{"compound": "half-Heusler BiPtLu", "system": "(110)-oriented surface, 6.9 Å slab", "method": "PBE", "vacuum work function [eV]": 3.77}
{"compound": "Al2ScYN4", "space_group": "No. 47", "method": "PBEsol", "remark": "doubtful", "relative permittivity ε_r (electronic contribution, averaged over directions)": 10.27, "long-wavelength refractive index n_∞ averaged over polarisation directions": 3.204}
{"compound": "WTa2S6", "space_group": "No. 8", "system": "sheet, 1-layer", "method": "vdW-DF-cx", "vacuum work function [eV]": 6.08}
{"compound": "Li4PH", "space_group": "C2/c", "system": "neutral Li vacancy, 24-atom cell", "method": "LDA", "calculated largest spacing between adjacent energy levels near the Fermi level [eV]": 0.336, "calculated electronic gap between occupied and empty levels [eV]": 0.000}
{"compound": "Al4Sr", "space_group": "No. 139", "system": "point defect Ba_{Sr}, sublattice concentration 1/5", "method": "r2SCAN", "remark": "doubtful: it includes the strain energy of another functional's geometry", "substitutional energy [eV]": 0.04}
{"compound": "In2SeS", "space_group": "No. 186", "system": "sheet, number of layers: 3", "method": "PBE+D3", "remark": "doubtful", "conduction band minimum below the vacuum level [eV]": 4.54}
{"compound": "Cd2AsI", "space_group": "R3m", "system": "(11-20) surface, 4.5 Å film", "method": "PET-OMat-S (machine-learned potential)", "specific surface energy [J/m²]": 0.11}
{"compound": "InScN2", "space_group": "No. 123", "system": "(110)-oriented surface, 9.1 Å slab", "method": "PBEsol", "IP [eV]": 3.89}
{"compound": "Cd2SeTe", "space_group": "P3m1", "method": "Stillinger-Weber (force field)", "V/N [Å³/atom]": 30.7}
{"compound": "delafossite CoPdO2", "system": "(11-20)-oriented surface, 4.2 Å slab", "method": "PBE", "remark": "doubtful: it includes the strain energy of another functional's geometry", "specific surface energy [J/m²]": 1.49}
{"compound": "AlGaInAs3", "space_group": "No. 8", "system": "(010)-oriented surface, 4.2 Å slab", "method": "PBE+D3", "IP [eV]": 5.26}
{"compound": "MoW2NbSe8", "space_group": "No. 25", "system": "neutral point defect Mo_{Se} (next to 1 Nb and 2 W), 24 atoms per supercell, pure elements as reference", "method": "rev-vdW-DF2", "formation energy E_f [eV]": 3.67}
{"compound": "ZnCd2Te3", "space_group": "No. 119", "system": "(100)-oriented surface, 9.1 Å slab", "method": "PBE+D3", "calculated minimum vertical band gap [eV]": 1.593}
{"compound": "ZnMgTe2", "space_group": "No. 156", "system": "(11-20)-oriented surface, 11.2 Å slab", "method": "r2SCAN+rVV10", "calculated minimum vertical band gap [eV]": 2.538}
{"compound": "B20 NiSi", "space_group": "No. 198", "system": "neutral point defect V_{Ni}, 32-atom simulation cell, Si-rich chemical potentials", "method": "LDA", "remark": "doubtful: it includes the strain energy of another functional's geometry", "formation energy E_f [eV]": 0.39}
{"compound": "NiFeB2", "space_group": "No. 31", "system": "(010)-oriented surface, 15.2 Å slab", "method": "LDA", "remark": "doubtful", "vacuum work function [eV]": 4.79}